Q: What does rVV10 give for a two-dimensional crystal of CrTe2I in C2/m (2L)?
A: The total magnetic moment per atom is 0.75 Bohr magnetons per atom.

Q: What does HSEsol give for Ti3TaC3 in Cmcm?
A: The cell volume per atom is 11.3 Å^3/atom.